DFT results

At the PBEsol ΔSCF on r2SCAN+rVV10 geometries level, a C atom (in a molecule with no bond to the surface; bonded to N and 3 C; one of 2 alike) of intact adsorbed Mo(NtBu)2(NMe2)2 on (101) surface of α-cristobalite SiO₂ with a single-silanol density of 4.9 nm⁻² (coverage 0.61 × 10¹⁴ cm⁻²) (remark: its lab check passed, but had no case like this) shows a binding energy E_b of the carbon 1s level with respect to the vacuum level of the surface without adsorbates (calibrated to one measured line) of 291.62 eV.
At the PBEsol ΔSCF on r2SCAN+rVV10 geometries level, a C atom (in C12H33HfN4; bonded to 3 H and N; one of 4 alike) of reacted Hf(NEtMe)4 (turned into C12H33HfN4 (with H from the slab, on O)) on HfO₂ (amorphous, 6.7 surface OH per nm²) (coverage 0.42 × 10¹⁴ cm⁻²) (remark: its lab check passed, but had no case like this; one small patch, and a learned potential made the glass; other products may be lower) shows a binding energy E_b of the carbon 1s level with respect to the vacuum level of the surface without adsorbates (calibrated to one measured line) of 289.56 eV.